r2SCAN ΔSCF predicts that a Zn atom (with a share of the trapped electrons; neighbours O at 1.93, 1.99 and 2.12 Å; nearest metal In at 2.69 Å; 2.92 Å from the defect) at interstitial H (charge -1; as a hydroxyl; nearest metals Ga at 2.5 Å, In at 2.6 Å, Zn at 2.8 Å, Zn at 2.9 Å and In at 3.1 Å) in amorphous InGaZnO4 (remark: not checked against measurements; a learned potential made the glass; it may ionize in a larger cell; metals trap two of the electrons, and in HSE06 such forms are almost never as stable as charge +1; without the cell's charged background, about 0.2 eV higher per unit of positive charge) has a zinc 2p core-level binding energy minus its mean value in the film without defects of -0.36 eV.